First-principles data

We ran HSE06 on silicon incorporated on the arsenic sublattice in FeZr6As2 (space group P31m) (1 of 6 replaced) and found that its substitution energy E_sub is 1.08 eV. When Rb substituting for Sr (4-fold site) in SrHfO3 (space group Cmcm) (1 in 8) is calculated with SevenNet-l3i5+D3(BJ) (machine-learned potential), the substitution energy E_sub is 3.86 eV. We ran r2SCAN on cadmium incorporated on the gallium sublattice (2-fold site) in Ga4NiSc (space group P21/m) (1 of 16 replaced) and found that its substitution energy E_sub is 0.62 eV. When indium incorporated on the germanium sublattice in Al4Pt3Sr2Ge (space group P-4m2) (1 of 4 replaced) is calculated with r2SCAN (remark: doubtful), the substitution energy E_sub is 0.20 eV.